Relaxed structures from a DFT study of Ti on Nb's site at the 1/2⟨111⟩ edge dislocation in Nb (Im-3m)

They can include metastable forms and reference structures, such as a clean host or a free molecule. Learned potentials proposed many of the starting structures, and made any amorphous part.

The defect in the dipole's cell (Nb413Ti), relaxed in PBEsol with the first 233 atoms held:
414
Lattice="32.6508 0 0 0.5205 27.8185 -2.6723 0 0 8.0168" pbc="T T T"
Nb 3.41 17.716 -1.375
Nb 6.192 17.789 -1.361
Nb 11.879 22.409 -1.353
Nb 14.924 26.809 -1.356
Nb 11.954 26.943 -1.353
Nb 9.033 27.004 -1.351
Nb 8.995 17.804 -1.336
Nb 11.789 17.762 -1.32
Nb 3.279 22.367 -1.34
Nb 6.155 22.422 -1.344
Nb 9.017 22.437 -1.348
Nb 3.171 26.859 -1.346
Nb 6.121 26.969 -1.348
Nb 3.302 5.685 -0.053
Nb 6.39 5.885 -0.086
Nb 30.233 0.993 -0.014
Nb 0.581 1.146 -0.026
Nb 15.481 1.141 0.003
Nb 3.584 1.307 -0.032
Nb 12.477 1.31 0.004
Nb 6.557 1.438 -0.029
Nb 9.505 1.443 -0.002
Nb 21.5 5.403 -0.008
Nb 24.36 5.384 -0.013
Nb 27.224 5.407 -0.016
Nb 18.624 5.462 0.002
Nb 30.104 5.469 -0.021
Nb 0.351 5.561 -0.037
Nb 15.724 5.557 0.021
Nb 12.765 5.692 0.037
Nb 16.091 10.279 -0.03
Nb 32.67 10.267 0.012
Nb 2.693 10.448 0
Nb 13.425 10.468 -0.014
Nb 5.356 10.669 -0.003
Nb 10.761 10.688 -0.009
Nb 8.059 10.792 -0.005
Nb 2.559 15.285 -0.034
Nb 13.566 15.306 0.016
Nb 5.293 15.411 -0.029
Nb 10.831 15.423 0.014
Nb 8.061 15.461 -0.008
Nb 5.227 20.105 -0.019
Nb 8.063 20.132 -0.009
Nb 10.899 20.116 -0.001
Nb 2.25 24.59 0.007
Nb 13.863 24.626 -0.031
Nb 5.172 24.683 -0.001
Nb 8.065 24.728 -0.011
Nb 10.952 24.707 -0.021
Nb 9.659 5.895 0.06
Nb 4.67 8.166 1.25
Nb 7.227 8.385 1.241
Nb 20.5 3.145 1.339
Nb 23.394 3.094 1.328
Nb 26.281 3.11 1.319
Nb 17.57 3.249 1.349
Nb 29.187 3.184 1.31
Nb 32.135 3.3 1.299
Nb 2.482 3.455 1.286
Nb 5.515 3.633 1.29
Nb 8.533 3.694 1.328
Nb 20.587 7.726 1.312
Nb 23.418 7.691 1.316
Nb 26.255 7.699 1.328
Nb 29.085 7.746 1.334
Nb 17.778 7.8 1.318
Nb 31.895 7.833 1.331
Nb 15.009 7.916 1.344
Nb 2.006 7.959 1.305
Nb 1.711 12.812 1.332
Nb 4.395 12.996 1.317
Nb 12.624 12.958 1.338
Nb 7.131 13.103 1.322
Nb 9.905 13.091 1.343
Nb 4.333 17.747 1.3
Nb 7.125 17.8 1.319
Nb 9.928 17.796 1.343
Nb 4.239 22.39 1.33
Nb 7.11 22.431 1.327
Nb 9.97 22.432 1.323
Nb 12.837 22.391 1.317
Nb 1.178 26.762 1.334
Nb 4.16 26.903 1.324
Nb 12.938 26.906 1.319
Nb 7.095 26.991 1.324
Nb 10.002 26.994 1.32
Nb 14.587 3.4 1.363
Nb 11.556 3.588 1.361
Nb 12.324 8.103 1.392
Nb 9.76 8.363 1.449
Nb 12.713 17.734 1.354
Nb 1.583 1.199 2.643
Nb 4.579 1.356 2.639
Nb 7.54 1.46 2.65
Nb 31.067 5.497 2.647
Nb 1.327 5.598 2.631
Nb 4.307 5.744 2.611
Nb 7.445 5.911 2.619
Nb 16.988 10.227 2.637
Nb 3.465 15.334 2.638
Nb 6.213 15.436 2.649
Nb 3.344 20.066 2.65
Nb 11.918 24.685 2.648
Nb 31.23 1.042 2.654
Nb 16.484 1.085 2.673
Nb 13.477 1.254 2.675
Nb 10.491 1.409 2.674
Nb 19.585 5.438 2.669
Nb 22.454 5.392 2.662
Nb 25.314 5.388 2.658
Nb 28.182 5.424 2.655
Nb 16.697 5.521 2.687
Nb 13.761 5.641 2.702
Nb 10.708 5.841 2.738
Nb 0.913 10.322 2.68
Nb 14.311 10.4 2.653
Nb 3.578 10.52 2.668
Nb 11.655 10.622 2.663
Nb 6.257 10.727 2.669
Nb 8.96 10.781 2.669
Nb 11.748 15.392 2.689
Nb 8.987 15.458 2.673
Nb 6.172 20.118 2.656
Nb 9.008 20.131 2.667
Nb 11.842 20.102 2.672
Nb 3.228 24.626 2.676
Nb 6.139 24.705 2.668
Nb 9.026 24.729 2.659
Nb 5.519 8.267 3.889
Nb 21.468 3.121 4.008
Nb 24.356 3.092 3.997
Nb 27.246 3.13 3.988
Nb 18.552 3.208 4.018
Nb 30.165 3.218 3.98
Nb 0.478 3.348 3.967
Nb 15.587 3.345 4.031
Nb 3.492 3.516 3.958
Nb 12.568 3.525 4.036
Nb 6.523 3.672 3.973
Nb 9.539 3.677 4.014
Nb 21.529 7.71 3.985
Nb 24.364 7.689 3.992
Nb 27.2 7.711 4.003
Nb 18.711 7.77 3.987
Nb 30.025 7.771 4.008
Nb 0.172 7.871 3.996
Nb 15.926 7.873 4.006
Nb 2.905 8.016 3.965
Nb 13.208 8.029 4.043
Nb 8.07 8.384 3.988
Nb 2.602 12.876 4
Nb 13.518 12.897 4.004
Nb 5.299 13.046 3.986
Nb 8.057 13.111 4.001
Nb 10.819 13.059 4.019
Nb 5.261 17.772 3.977
Nb 8.06 17.805 4
Nb 10.86 17.782 4.021
Nb 5.198 22.408 4.001
Nb 8.063 22.436 3.999
Nb 10.923 22.423 3.994
Nb 2.176 26.812 4.002
Nb 5.144 26.94 3.997
Nb 13.928 26.86 3.991
Nb 8.065 27.003 3.995
Nb 10.976 26.972 3.992
Nb 10.613 8.295 4.126
Nb 17.484 1.03 5.343
Nb 32.231 1.093 5.322
Nb 14.479 1.197 5.348
Nb 2.585 1.254 5.315
Nb 5.571 1.402 5.312
Nb 11.483 1.362 5.349
Nb 8.523 1.462 5.334
Nb 20.543 5.418 5.339
Nb 23.407 5.386 5.333
Nb 26.268 5.395 5.329
Nb 29.142 5.445 5.326
Nb 32.032 5.528 5.313
Nb 2.31 5.639 5.299
Nb 5.342 5.82 5.266
Nb 15.199 10.337 5.321
Nb 1.804 10.383 5.349
Nb 12.541 10.544 5.335
Nb 4.464 10.599 5.34
Nb 9.86 10.743 5.339
Nb 7.158 10.771 5.339
Nb 4.376 15.377 5.312
Nb 7.136 15.454 5.328
Nb 4.285 20.088 5.324
Nb 7.117 20.128 5.332
Nb 9.954 20.126 5.343
Nb 12.782 20.083 5.344
Nb 4.203 24.656 5.346
Nb 7.102 24.72 5.337
Nb 9.988 24.722 5.328
Nb 12.888 24.658 5.317
Nb 17.661 5.49 5.352
Nb 14.746 5.596 5.37
Nb 11.752 5.76 5.393
Nb 8.58 5.912 5.356
Nb 31.768 10.217 5.36
Nb 9.91 15.445 5.353
Nb 12.66 15.353 5.362
Nb 31.147 3.257 6.648
Nb 1.477 3.4 6.634
Nb 4.504 3.579 6.631
Nb 3.794 8.084 6.621
Nb 6.368 8.347 6.551
Nb 22.432 3.104 6.676
Nb 25.318 3.097 6.667
Nb 19.529 3.174 6.687
Nb 28.215 3.155 6.657
Nb 16.581 3.294 6.699
Nb 13.58 3.459 6.709
Nb 10.547 3.64 6.699
Nb 7.53 3.692 6.659
Nb 19.647 7.746 6.658
Nb 22.473 7.699 6.658
Nb 25.31 7.691 6.669
Nb 28.143 7.726 6.677
Nb 16.848 7.834 6.669
Nb 30.961 7.8 6.679
Nb 1.093 7.912 6.66
Nb 14.101 7.968 6.701
Nb 8.903 8.386 6.742
Nb 14.409 12.833 6.669
Nb 3.497 12.938 6.667
Nb 11.725 13.014 6.689
Nb 6.211 13.083 6.66
Nb 8.982 13.107 6.681
Nb 11.458 8.194 6.768
Nb 25.275 17.046 -1.351
Nb 22.587 17.1 -1.356
Nb 27.971 17.205 -1.351
Nb 19.917 17.307 -1.351
Nb 30.63 17.423 -1.362
Nb 0.667 17.589 -1.373
Nb 23.826 21.879 -1.384
Nb 20.653 22.09 -1.403
Nb 17.67 22.238 -1.383
Nb 14.761 22.34 -1.365
Nb 20.931 26.474 -1.363
Nb 17.929 26.643 -1.362
Nb 17.254 17.508 -1.334
Nb 14.549 17.659 -1.32
Nb 27.066 21.982 -1.275
Nb 30.102 22.168 -1.312
Nb 33.036 22.279 -1.326
Nb 23.892 26.357 -1.35
Nb 26.838 26.405 -1.327
Nb 29.821 26.551 -1.327
Nb 32.827 26.71 -1.335
Nb 21.88 19.567 -0.142
Nb 19.838 24.32 -0.052
Nb 24.353 0.815 -0.009
Nb 21.441 0.856 -0.005
Nb 27.27 0.869 -0.01
Nb 18.482 0.978 -0.004
Nb 21.572 10.045 -0.038
Nb 24.371 10.015 -0.019
Nb 27.173 10.042 0.005
Nb 18.805 10.138 -0.041
Nb 29.945 10.13 0.015
Nb 24.378 14.71 -0.02
Nb 21.624 14.778 -0.034
Nb 27.138 14.764 -0.003
Nb 18.931 14.949 -0.016
Nb 29.838 14.927 -0.015
Nb 16.258 15.138 0.001
Nb 32.514 15.115 -0.026
Ti 24.391 19.411 -0.029
Nb 19.268 19.819 -0.05
Nb 29.506 19.789 0.02
Nb 32.251 19.936 -0.008
Nb 2.403 20.039 -0.023
Nb 16.52 19.962 -0.019
Nb 13.721 20.061 -0.002
Nb 22.871 24.143 -0.036
Nb 25.881 24.129 0.012
Nb 28.913 24.286 0.028
Nb 16.823 24.494 -0.044
Nb 31.931 24.456 0.021
Nb 26.901 19.537 0.111
Nb 21.678 22.009 1.249
Nb 20.689 12.442 1.296
Nb 23.448 12.365 1.308
Nb 26.223 12.377 1.332
Nb 28.976 12.473 1.344
Nb 17.977 12.589 1.303
Nb 31.684 12.631 1.34
Nb 15.3 12.771 1.319
Nb 23.49 17.057 1.311
Nb 26.179 17.084 1.317
Nb 20.8 17.231 1.316
Nb 28.856 17.28 1.318
Nb 18.145 17.448 1.331
Nb 31.522 17.482 1.305
Nb 1.575 17.636 1.296
Nb 15.459 17.614 1.347
Nb 24.91 21.876 1.344
Nb 18.654 22.199 1.284
Nb 1.351 22.31 1.339
Nb 15.726 22.31 1.3
Nb 21.923 26.425 1.311
Nb 24.872 26.352 1.332
Nb 27.828 26.448 1.347
Nb 18.932 26.587 1.31
Nb 30.823 26.604 1.343
Nb 15.924 26.755 1.313
Nb 28.096 22.06 1.378
Nb 31.088 22.207 1.355
Nb 22.705 19.484 2.507
Nb 22.503 10.029 2.639
Nb 19.721 10.099 2.631
Nb 22.531 14.736 2.639
Nb 19.822 14.885 2.649
Nb 0.758 15.174 2.643
Nb 20.134 19.748 2.602
Nb 17.434 19.923 2.642
Nb 20.852 24.253 2.624
Nb 17.822 24.441 2.624
Nb 14.844 24.587 2.638
Nb 22.415 0.831 2.666
Nb 25.321 0.822 2.662
Nb 19.475 0.93 2.667
Nb 28.251 0.904 2.662
Nb 25.306 10.018 2.662
Nb 28.102 10.065 2.682
Nb 30.86 10.171 2.688
Nb 25.301 14.714 2.659
Nb 28.044 14.809 2.667
Nb 30.73 14.991 2.652
Nb 17.149 15.075 2.668
Nb 14.468 15.255 2.684
Nb 25.224 19.432 2.73
Nb 27.772 19.627 2.744
Nb 30.423 19.845 2.681
Nb 0.532 19.974 2.655
Nb 14.657 20.032 2.666
Nb 23.873 24.121 2.652
Nb 26.889 24.171 2.691
Nb 29.924 24.348 2.7
Nb 32.927 24.504 2.688
Nb 22.732 21.936 3.925
Nb 21.606 12.407 3.97
Nb 24.374 12.357 3.989
Nb 27.144 12.399 4.01
Nb 18.875 12.535 3.971
Nb 29.883 12.52 4.017
Nb 16.19 12.709 3.986
Nb 32.578 12.691 4.01
Nb 24.382 17.023 3.988
Nb 27.076 17.137 3.994
Nb 21.691 17.157 3.985
Nb 19.03 17.38 3.999
Nb 29.744 17.353 3.987
Nb 32.418 17.539 3.974
Nb 16.359 17.564 4.015
Nb 2.489 17.679 3.968
Nb 13.635 17.7 4.025
Nb 19.644 22.15 3.953
Nb 29.109 22.12 4.038
Nb 32.065 22.245 4.023
Nb 2.315 22.34 4.007
Nb 16.695 22.276 3.967
Nb 13.799 22.367 3.985
Nb 22.91 26.385 3.988
Nb 25.854 26.372 4.012
Nb 19.933 26.53 3.981
Nb 28.823 26.498 4.019
Nb 16.926 26.699 3.983
Nb 31.825 26.657 4.013
Nb 26.012 21.921 4.06
Nb 23.556 19.435 5.234
Nb 21.008 19.661 5.246
Nb 23.385 0.819 5.337
Nb 26.293 0.841 5.334
Nb 20.461 0.889 5.338
Nb 29.239 0.946 5.333
Nb 23.437 10.019 5.317
Nb 26.241 10.027 5.343
Nb 20.644 10.069 5.304
Nb 17.892 10.18 5.306
Nb 23.456 14.719 5.318
Nb 26.228 14.726 5.339
Nb 20.72 14.826 5.314
Nb 28.945 14.866 5.334
Nb 18.039 15.014 5.335
Nb 31.622 15.052 5.322
Nb 1.655 15.233 5.313
Nb 18.349 19.873 5.307
Nb 31.336 19.895 5.346
Nb 1.465 20.008 5.325
Nb 15.589 20 5.336
Nb 24.88 24.115 5.341
Nb 21.863 24.192 5.302
Nb 18.826 24.383 5.293
Nb 15.829 24.543 5.305
Nb 29.027 10.093 5.358
Nb 15.364 15.198 5.351
Nb 28.64 19.716 5.387
Nb 27.899 24.224 5.37
Nb 30.93 24.404 5.37
Nb 1.265 24.549 5.355
Nb 26.073 19.465 5.468
Nb 22.526 12.382 6.646
Nb 19.78 12.486 6.64
Nb 25.299 12.362 6.67
Nb 28.063 12.432 6.687
Nb 17.082 12.649 6.653
Nb 30.785 12.572 6.688
Nb 0.819 12.753 6.679

The defect in the dipole's cell (Nb413Ti), relaxed in PBEsol with the first 232 atoms held:
414
Lattice="32.6508 0 0 0.5205 27.8185 -2.6723 0 0 8.0168" pbc="T T T"
Nb 6.192 17.789 -1.361
Nb 11.879 22.409 -1.353
Nb 14.924 26.809 -1.356
Nb 11.954 26.943 -1.353
Nb 9.033 27.004 -1.351
Nb 8.995 17.804 -1.336
Nb 11.789 17.762 -1.32
Nb 6.155 22.422 -1.344
Nb 9.017 22.437 -1.348
Nb 3.171 26.859 -1.346
Nb 6.121 26.969 -1.348
Nb 3.302 5.685 -0.053
Nb 6.39 5.885 -0.086
Nb 0.581 1.146 -0.026
Nb 15.481 1.141 0.003
Nb 3.584 1.307 -0.032
Nb 12.477 1.31 0.004
Nb 6.557 1.438 -0.029
Nb 9.505 1.443 -0.002
Nb 21.5 5.403 -0.008
Nb 24.36 5.384 -0.013
Nb 27.224 5.407 -0.016
Nb 18.624 5.462 0.002
Nb 30.104 5.469 -0.021
Nb 0.351 5.561 -0.037
Nb 15.724 5.557 0.021
Nb 12.765 5.692 0.037
Nb 16.091 10.279 -0.03
Nb 32.67 10.267 0.012
Nb 2.693 10.448 0
Nb 13.425 10.468 -0.014
Nb 5.356 10.669 -0.003
Nb 10.761 10.688 -0.009
Nb 8.059 10.792 -0.005
Nb 13.566 15.306 0.016
Nb 5.293 15.411 -0.029
Nb 10.831 15.423 0.014
Nb 8.061 15.461 -0.008
Nb 5.227 20.105 -0.019
Nb 8.063 20.132 -0.009
Nb 10.899 20.116 -0.001
Nb 13.72 20.061 -0.001
Nb 13.863 24.626 -0.031
Nb 5.172 24.683 -0.001
Nb 8.065 24.728 -0.011
Nb 10.952 24.707 -0.021
Nb 9.659 5.895 0.06
Nb 4.67 8.166 1.25
Nb 7.227 8.385 1.241
Nb 20.5 3.145 1.339
Nb 23.394 3.094 1.328
Nb 26.281 3.11 1.319
Nb 17.57 3.249 1.349
Nb 29.187 3.184 1.31
Nb 32.135 3.3 1.299
Nb 2.482 3.455 1.286
Nb 5.515 3.633 1.29
Nb 8.533 3.694 1.328
Nb 20.587 7.726 1.312
Nb 23.418 7.691 1.316
Nb 26.255 7.699 1.328
Nb 29.085 7.746 1.334
Nb 17.778 7.8 1.318
Nb 31.895 7.833 1.331
Nb 15.009 7.916 1.344
Nb 2.006 7.959 1.305
Nb 15.299 12.77 1.318
Nb 4.395 12.996 1.317
Nb 12.624 12.958 1.338
Nb 7.131 13.103 1.322
Nb 9.905 13.091 1.343
Nb 4.333 17.747 1.3
Nb 7.125 17.8 1.319
Nb 9.928 17.796 1.343
Nb 4.239 22.39 1.33
Nb 7.11 22.431 1.327
Nb 9.97 22.432 1.323
Nb 12.837 22.391 1.317
Nb 15.924 26.755 1.314
Nb 4.16 26.903 1.324
Nb 12.938 26.906 1.319
Nb 7.095 26.991 1.324
Nb 10.002 26.994 1.32
Nb 14.587 3.4 1.363
Nb 11.556 3.588 1.361
Nb 12.324 8.103 1.392
Nb 9.76 8.363 1.449
Nb 12.713 17.734 1.354
Nb 1.583 1.199 2.643
Nb 4.579 1.356 2.639
Nb 7.54 1.46 2.65
Nb 31.067 5.497 2.647
Nb 1.327 5.598 2.631
Nb 4.307 5.744 2.611
Nb 7.445 5.911 2.619
Nb 16.988 10.227 2.637
Nb 3.465 15.334 2.638
Nb 6.213 15.436 2.649
Nb 14.843 24.587 2.638
Nb 11.918 24.685 2.648
Nb 31.23 1.042 2.654
Nb 16.484 1.085 2.673
Nb 13.477 1.254 2.675
Nb 10.491 1.409 2.674
Nb 19.585 5.438 2.669
Nb 22.454 5.392 2.662
Nb 25.314 5.388 2.658
Nb 28.182 5.424 2.655
Nb 16.697 5.521 2.687
Nb 13.761 5.641 2.702
Nb 10.708 5.841 2.738
Nb 0.913 10.322 2.68
Nb 14.311 10.4 2.653
Nb 3.578 10.52 2.668
Nb 11.655 10.622 2.663
Nb 6.257 10.727 2.669
Nb 8.96 10.781 2.669
Nb 14.467 15.253 2.684
Nb 11.748 15.392 2.689
Nb 8.987 15.458 2.673
Nb 6.172 20.118 2.656
Nb 9.008 20.131 2.667
Nb 11.842 20.102 2.672
Nb 3.228 24.626 2.676
Nb 6.139 24.705 2.668
Nb 9.026 24.729 2.659
Nb 5.519 8.267 3.889
Nb 21.468 3.121 4.008
Nb 24.356 3.092 3.997
Nb 27.246 3.13 3.988
Nb 18.552 3.208 4.018
Nb 30.165 3.218 3.98
Nb 0.478 3.348 3.967
Nb 15.587 3.345 4.031
Nb 3.492 3.516 3.958
Nb 12.568 3.525 4.036
Nb 6.523 3.672 3.973
Nb 9.539 3.677 4.014
Nb 21.529 7.71 3.985
Nb 24.364 7.689 3.992
Nb 27.2 7.711 4.003
Nb 18.711 7.77 3.987
Nb 30.025 7.771 4.008
Nb 0.172 7.871 3.996
Nb 15.926 7.873 4.006
Nb 2.905 8.016 3.965
Nb 13.208 8.029 4.043
Nb 8.07 8.384 3.988
Nb 2.602 12.876 4
Nb 13.518 12.897 4.004
Nb 5.299 13.046 3.986
Nb 8.057 13.111 4.001
Nb 10.819 13.059 4.019
Nb 13.632 17.699 4.026
Nb 5.261 17.772 3.977
Nb 8.06 17.805 4
Nb 10.86 17.782 4.021
Nb 5.198 22.408 4.001
Nb 8.063 22.436 3.999
Nb 10.923 22.423 3.994
Nb 13.797 22.369 3.985
Nb 2.176 26.812 4.002
Nb 5.144 26.94 3.997
Nb 13.928 26.86 3.991
Nb 8.065 27.003 3.995
Nb 10.976 26.972 3.992
Nb 10.613 8.295 4.126
Nb 17.484 1.03 5.343
Nb 32.231 1.093 5.322
Nb 14.479 1.197 5.348
Nb 2.585 1.254 5.315
Nb 5.571 1.402 5.312
Nb 11.483 1.362 5.349
Nb 8.523 1.462 5.334
Nb 20.543 5.418 5.339
Nb 23.407 5.386 5.333
Nb 26.268 5.395 5.329
Nb 29.142 5.445 5.326
Nb 32.032 5.528 5.313
Nb 2.31 5.639 5.299
Nb 5.342 5.82 5.266
Nb 17.893 10.18 5.306
Nb 15.199 10.337 5.321
Nb 1.804 10.383 5.349
Nb 12.541 10.544 5.335
Nb 4.464 10.599 5.34
Nb 9.86 10.743 5.339
Nb 7.158 10.771 5.339
Nb 4.376 15.377 5.312
Nb 7.136 15.454 5.328
Nb 4.285 20.088 5.324
Nb 7.117 20.128 5.332
Nb 9.954 20.126 5.343
Nb 12.782 20.083 5.344
Nb 4.203 24.656 5.346
Nb 7.102 24.72 5.337
Nb 9.988 24.722 5.328
Nb 12.888 24.658 5.317
Nb 17.661 5.49 5.352
Nb 14.746 5.596 5.37
Nb 11.752 5.76 5.393
Nb 8.58 5.912 5.356
Nb 9.91 15.445 5.353
Nb 12.66 15.353 5.362
Nb 31.147 3.257 6.648
Nb 1.477 3.4 6.634
Nb 4.504 3.579 6.631
Nb 3.794 8.084 6.621
Nb 6.368 8.347 6.551
Nb 22.432 3.104 6.676
Nb 25.318 3.097 6.667
Nb 19.529 3.174 6.687
Nb 28.215 3.155 6.657
Nb 16.581 3.294 6.699
Nb 13.58 3.459 6.709
Nb 10.547 3.64 6.699
Nb 7.53 3.692 6.659
Nb 19.647 7.746 6.658
Nb 22.473 7.699 6.658
Nb 25.31 7.691 6.669
Nb 28.143 7.726 6.677
Nb 16.848 7.834 6.669
Nb 30.961 7.8 6.679
Nb 1.093 7.912 6.66
Nb 14.101 7.968 6.701
Nb 8.903 8.386 6.742
Nb 14.409 12.833 6.669
Nb 3.497 12.938 6.667
Nb 11.725 13.014 6.689
Nb 6.211 13.083 6.66
Nb 8.982 13.107 6.681
Nb 11.458 8.194 6.768
Nb 22.596 17.106 -1.361
Nb 19.919 17.312 -1.352
Nb 30.638 17.415 -1.36
Nb 0.67 17.589 -1.373
Nb 3.408 17.717 -1.375
Nb 23.761 21.91 -1.4
Nb 20.638 22.094 -1.402
Nb 17.667 22.237 -1.383
Nb 14.76 22.34 -1.365
Nb 23.892 26.362 -1.354
Nb 20.927 26.48 -1.365
Nb 17.926 26.645 -1.363
Nb 25.286 17.034 -1.347
Nb 27.976 17.194 -1.346
Nb 17.255 17.509 -1.335
Nb 14.55 17.659 -1.321
Nb 27.036 21.966 -1.28
Nb 30.096 22.166 -1.313
Nb 33.034 22.281 -1.326
Nb 3.276 22.367 -1.34
Nb 26.839 26.4 -1.331
Nb 29.818 26.547 -1.329
Nb 32.824 26.709 -1.335
Nb 21.867 19.568 -0.136
Nb 19.252 19.818 -0.05
Nb 19.829 24.324 -0.052
Nb 24.355 0.815 -0.01
Nb 21.441 0.859 -0.007
Nb 27.27 0.867 -0.013
Nb 18.482 0.979 -0.005
Nb 30.231 0.991 -0.015
Nb 21.571 10.047 -0.037
Nb 24.37 10.016 -0.018
Nb 27.172 10.042 0.006
Nb 18.804 10.138 -0.04
Nb 29.946 10.128 0.016
Nb 24.378 14.713 -0.016
Nb 21.624 14.782 -0.032
Nb 27.141 14.757 0.002
Nb 29.842 14.922 -0.012
Nb 18.932 14.953 -0.015
Nb 16.258 15.138 0.001
Nb 32.516 15.111 -0.025
Nb 2.557 15.286 -0.034
Nb 24.412 19.448 -0.043
Nb 29.537 19.782 0.027
Nb 32.259 19.938 -0.006
Nb 2.402 20.04 -0.021
Nb 16.515 19.961 -0.017
Nb 25.878 24.13 0.004
Nb 22.863 24.155 -0.036
Nb 28.902 24.277 0.026
Nb 16.82 24.494 -0.044
Nb 31.925 24.455 0.02
Nb 2.247 24.59 0.007
Nb 26.943 19.522 0.128
Nb 21.674 22.017 1.248
Nb 20.689 12.445 1.297
Nb 23.447 12.368 1.311
Nb 26.221 12.376 1.336
Nb 28.975 12.47 1.346
Nb 17.977 12.591 1.303
Nb 31.684 12.628 1.342
Nb 1.711 12.813 1.332
Nb 23.488 17.063 1.317
Nb 26.178 17.086 1.326
Nb 20.807 17.236 1.319
Nb 28.865 17.274 1.324
Nb 18.147 17.449 1.333
Nb 31.526 17.481 1.309
Nb 1.576 17.636 1.298
Nb 15.459 17.613 1.349
Nb 24.914 21.884 1.339
Nb 18.65 22.195 1.285
Nb 1.35 22.313 1.341
Nb 15.724 22.308 1.301
Nb 21.92 26.429 1.308
Nb 24.875 26.353 1.328
Nb 27.827 26.445 1.344
Nb 18.929 26.588 1.309
Nb 30.82 26.602 1.342
Nb 1.175 26.761 1.333
Nb 28.084 22.046 1.385
Nb 31.08 22.211 1.356
Nb 22.745 19.494 2.514
Nb 22.502 10.029 2.64
Nb 19.722 10.101 2.631
Nb 22.533 14.744 2.642
Nb 0.759 15.174 2.644
Nb 20.165 19.754 2.607
Nb 17.443 19.92 2.643
Nb 3.342 20.067 2.65
Nb 23.869 24.123 2.644
Nb 20.843 24.26 2.619
Nb 17.817 24.442 2.622
Nb 22.416 0.833 2.665
Nb 25.323 0.823 2.661
Nb 19.474 0.931 2.666
Nb 28.251 0.902 2.661
Nb 25.305 10.019 2.663
Nb 28.101 10.064 2.683
Nb 30.86 10.171 2.688
Nb 25.299 14.716 2.663
Nb 28.044 14.808 2.671
Nb 19.825 14.89 2.65
Nb 30.732 14.987 2.655
Nb 17.151 15.078 2.668
Ti 25.247 19.417 2.716
Nb 30.412 19.846 2.684
Nb 0.529 19.975 2.658
Nb 14.655 20.033 2.668
Nb 26.88 24.159 2.692
Nb 29.916 24.343 2.7
Nb 32.922 24.504 2.688
Nb 27.77 19.62 2.761
Nb 22.706 21.948 3.912
Nb 19.638 22.152 3.949
Nb 21.604 12.409 3.972
Nb 24.371 12.359 3.991
Nb 27.142 12.4 4.013
Nb 18.876 12.536 3.971
Nb 29.883 12.518 4.019
Nb 16.191 12.71 3.986
Nb 32.578 12.69 4.011
Nb 24.393 17.035 3.988
Nb 27.082 17.133 3.992
Nb 21.696 17.167 3.988
Nb 29.747 17.347 3.99
Nb 19.037 17.386 3.999
Nb 32.421 17.538 3.975
Nb 16.361 17.564 4.014
Nb 2.489 17.68 3.968
Nb 29.095 22.117 4.041
Nb 32.063 22.246 4.024
Nb 2.314 22.341 4.007
Nb 16.693 22.274 3.965
Nb 22.909 26.389 3.984
Nb 25.854 26.366 4.008
Nb 19.93 26.534 3.98
Nb 28.819 26.491 4.017
Nb 16.924 26.701 3.983
Nb 31.822 26.655 4.013
Nb 25.959 21.886 4.054
Nb 23.583 19.446 5.201
Nb 21.023 19.672 5.246
Nb 23.387 0.818 5.336
Nb 26.295 0.84 5.332
Nb 20.46 0.891 5.338
Nb 29.238 0.945 5.332
Nb 23.435 10.02 5.319
Nb 26.239 10.027 5.344
Nb 20.644 10.07 5.305
Nb 23.449 14.717 5.321
Nb 26.222 14.731 5.341
Nb 20.72 14.831 5.317
Nb 28.945 14.859 5.338
Nb 18.041 15.016 5.335
Nb 31.624 15.05 5.323
Nb 1.656 15.232 5.313
Nb 18.35 19.875 5.303
Nb 31.338 19.893 5.346
Nb 1.466 20.01 5.323
Nb 15.59 19.999 5.333
Nb 24.869 24.117 5.332
Nb 21.854 24.202 5.297
Nb 18.821 24.387 5.292
Nb 15.828 24.543 5.306
Nb 29.025 10.093 5.359
Nb 31.768 10.217 5.359
Nb 15.365 15.198 5.35
Nb 28.651 19.707 5.392
Nb 27.889 24.214 5.366
Nb 30.924 24.4 5.369
Nb 1.264 24.549 5.355
Nb 26.098 19.446 5.454
Nb 22.524 12.383 6.649
Nb 19.78 12.488 6.642
Nb 25.297 12.362 6.673
Nb 28.06 12.429 6.689
Nb 17.082 12.649 6.653
Nb 30.786 12.571 6.689
Nb 0.82 12.752 6.68
